DFT results

Al₃AuRu₂ (Cmmm) by HSE06 → electronic DOS in a window of about ±0.2 eV centered on the Fermi energy 0.126 states/eV per atom
Ir2Rh2Cu (Cm), at 20 GPa by AM05 → electronic DOS in a window of about ±0.2 eV centered on the Fermi energy 0.915 states/eV per atom